PBEsol predicts that Cs2NF (100) [No. 44] (t_film = 3.7 Å) (remark: doubtful) has a DOS within ~0.2 eV of EF of 0.362 states/eV per atom. PBEsol gives an Y_Ba center (site 2 of 2) in Ba3Hf2SnO9 [No. 123] (1-in-6 replacement) a theoretical widest DOS gap near the Fermi level EF of 2.020 eV and a theoretical highest occupied to lowest unoccupied eigenvalue gap of 0.000 eV. vdW-DF-cx predicts that a C_N center in Hf2N2S [No. 164] (25% C-doped) (remark: doubtful: the moment doesn't fit the electron count, so bands are partly filled on this k-mesh) has a total magnetic moment per cell of 0.581 μB and a largest atomic spin magnetic moment of 0.330 μB. BLYP predicts that TaNbVN3 [No. 38] has a DOS within ~0.4 eV of EF of 0.164 states/eV per atom. revPBE gives NiCuAl2 (110) [No. 123] (t_film = 10.4 Å) a DOS within ~0.2 eV of EF of 0.358 states/eV per atom. r2SCAN gives MgCo6Ge6 [No. 191] a DOS within ~0.4 eV of EF of 0.438 states/eV per atom. PBE gives ordered Si0.5Sn0.5 (11-20) [No. 194] (t_film = 5.7 Å) a DOS within ~0.2 eV of EF of 0.554 states/eV per atom. PBEsol gives Pb2ZrTiO6 [Amm2] a cell parameter a of 4.016 Å, a b of 8.000 Å, a c of 8.387 Å, a crystal density of 8.004 g cm⁻³, a mean distance to the closest neighbouring atom of 2.035 Å and a min. internuclear distance of 1.769 Å. AM05 gives ordered Rb0.25Na0.75F [No. 221] (remark: doubtful) a hole effective mass mh* harmonically averaged over directions of 1.562 m_e. PBE predicts that As substituting for S in WSSe [P-3m1] (under +1.5% of biaxial strain in the (0001) plane (on the ordered crystal's own axes), 1 in 8) (remark: doubtful: it includes the strain energy of another functional's geometry) has a substitution energy of 1.87 eV. PBE predicts that a (100) film of TiSi (about 10 Å thick) has a DOS within ~0.2 eV of EF of 0.582 states/eV per atom. PBEsol gives ordered Sc0.5In0.5N [No. 12] (remark: doubtful) a hole effective mass mh* harmonically averaged over directions of 0.595 m_e.